{"formula": "V_O+2H near the interface of a-SiO2 on a-InGaZnO4 (model 2)", "case": "0.5 Å from interface 1 on the amorphous InGaZnO4 side", "xc": "HSE06", "remark": "one site in one model; includes a wider rearrangement of the stack; a lower structure may be missing; the passivant doesn't stay bonded at the defect; a nearby site is lower; a lower state of another sort isn't counted; an unsure charge correction; not checked against measurements", "binding energy (positive if bound) relative to 2 separate atoms of interstitial H 5.0 Å into the amorphous SiO2 (Fermi level at the VBM of amorphous InGaZnO4) [eV]": 1.16}